With r2SCAN+rVV10, we obtain for the (100) facet of FeSb₃O₇ (space group P2₁, #4) a semilocal ionisation energy of 5.52 eV and a semilocal electron affinity of 4.21 eV.